LAK run on Y₂TaNbN₄O₂ (space group #6) (remark: doubtful) finished: effective mass of electrons = 1.16 m_0
vdW-DF-cx run on NaCu₂InTiSe₄ (space group #111) finished: effective mass of electrons = 0.70 m_0
rev-vdW-DF2 run on SnS₂ (space group #166), at p = 2 GPa finished: effective mass of electrons = 0.37 m_0
PBEsol run on Li₂CdSiSe₃Te (space group #8) finished: effective mass of electrons = 0.18 m_0
GLLB-SC run on massicot (PbO), +1.6% uniaxial strain parallel to [001] finished: effective mass of electrons = 0.42 m_0
r2SCAN run on Cs₂LiCoC₆N₆ (space group #225) (remark: doubtful) finished: effective mass of electrons = 6.47 m_0
HSE06 run on MgCd₃Te₄ (space group #121), ε_biax = +1.5% in the (110) plane, all other strains zero finished: effective mass of electrons = 0.12 m_0
LDA run on TiPdPb (space group #216) finished: effective mass of electrons = 0.85 m_0